Computed values

shorted MIM capacitor with a wurtzite Al<sub>0.67</sub>Sc<sub>0.33</sub>N(0001) dielectric and Al(111) electrodes, 8 cation planes thick, ordered alloy with zigzag chains of the rarer cation, fcc Al strained to fit the film, abrupt single-domain model, polarized from bottom to top, with one N vacancy in the layer of cation plane 2 from the bottom, one per 55 Å², neutral cell, planes counted from the interface that the polarization points away from / r²SCAN+rVV10 (remark: not checked against measurements; an electrode reconstructed) / polar cation–anion offset (out of plane, cation plane no. 7): 0.51 Å / polar cation–anion offset (out of plane, cation plane no. 8): 0.56 Å
(0001)-oriented wurtzite Ga<sub>0.67</sub>Sc<sub>0.33</sub>N between short-circuited rhodium-terminated RhAl(001) electrodes, film of 8 cation planes, ordered alloy, rarer cation arranged in zigzag chains, RhAl in the CsCl structure strained in-plane to the film, abrupt interfaces and a single domain, plane 1 at the interface P points away from / r²SCAN+rVV10 (remark: not checked against measurements) / polar cation–anion offset (out of plane, cation plane no. 7): 0.57 Å / polar cation–anion offset (out of plane, cation plane no. 8): 0.62 Å
shorted ferroelectric capacitor with P4mm KNbO<sub>3</sub>(001) meeting the terminal Co plane of CoAl(001) at both interfaces, 16 cation planes thick, ending in NbO<sub>2</sub> below and KO above, CsCl-type CoAl strained to fit the film, abrupt single-domain model, polarized toward the top interface, planes counted from the interface that the polarization points away from / r²SCAN+rVV10 (remark: not checked against measurements) / polar cation–anion offset (out of plane, cation plane no. 7): 0.13 Å / polar cation–anion offset (out of plane, cation plane no. 8): 0.08 Å / polar cation–anion offset (out of plane, cation plane no. 9): 0.13 Å / polar cation–anion offset (out of plane, cation plane no. 10): 0.08 Å / polar cation–anion offset (out of plane, cation plane no. 11): 0.13 Å / polar cation–anion offset (out of plane, cation plane no. 12): 0.08 Å
(0001)-oriented wurtzite-type Al<sub>0.67</sub>Sc<sub>0.33</sub>N between Ru(0001) electrodes at zero bias, 8 cation planes thick, ordered alloy with zigzag chains of the rarer cation, hcp Ru strained to fit the film, abrupt single-domain model, with 2/3 N added for each outermost cation at its top interface, polarized toward the top interface, planes counted from the interface that the polarization points away from / r²SCAN+rVV10 (remark: not checked against measurements) / polar cation–anion offset (out of plane, cation plane no. 7): 0.52 Å / polar cation–anion offset (out of plane, cation plane no. 8): 0.56 Å
(0001)-oriented wurtzite-type Ga<sub>0.67</sub>Sc<sub>0.33</sub>N between Re(0001) electrodes at zero bias, 8 cation planes thick, ordered alloy with zigzag chains of the minority cation, hcp Re strained to the film, single domain, planes numbered from the interface P points away from / r²SCAN+rVV10 (remark: not checked against measurements; an interface reacted) / polar cation–anion offset (out of plane, cation plane no. 7): 0.58 Å / polar cation–anion offset (out of plane, cation plane no. 8): 0.64 Å
T-phase (P4mm) BaTiO<sub>3</sub> (001) layer between two grounded Pt (001) contacts, 17 cation planes, TiO<sub>2</sub>-terminated, fcc Pt strained to the film, abrupt single-domain model, Sn in place of all the outermost cations at the top interface, polarized toward the top interface, planes counted from the interface the polarization points away from / r²SCAN+rVV10 (remark: not checked against measurements) / polar cation–anion offset (out of plane, cation plane no. 7): 0.18 Å / polar cation–anion offset (out of plane, cation plane no. 8): 0.18 Å / polar cation–anion offset (out of plane, cation plane no. 9): 0.18 Å / polar cation–anion offset (out of plane, cation plane no. 10): 0.18 Å / polar cation–anion offset (out of plane, cation plane no. 11): 0.18 Å / polar cation–anion offset (out of plane, cation plane no. 12): 0.18 Å
a shorted capacitor of wurtzite Zn0.67Mg0.33O (0001) between B-ended ZrB2(0001) electrodes, 8 cation planes thick, ordered alloy with zigzag chains of the rarer cation, AlB2-type ZrB2 strained to fit the film, abrupt single-domain model, planes counted from the interface that the polarization points away from / r²SCAN+rVV10 (remark: not checked against measurements) / polar cation–anion offset (out of plane, cation plane no. 7): 0.65 Å / polar cation–anion offset (out of plane, cation plane no. 8): 0.69 Å